compound, method, remark, excess energy of Ti on a substitutional site over the most favorable Ti configuration there [eV], relative stability of the Ti_W–V_W pair (energy above the most stable Ti state there) [eV], ΔE of the Ti interstitial or interstitialcy vs. the most stable Ti configuration there [eV]
Ti diffusion along the Σ9 (114)[1-10] symmetric tilt grain boundary in bcc W, PBEsol, the same calculation in r2SCAN missed its lab check, 0.00, 2.03, 1.58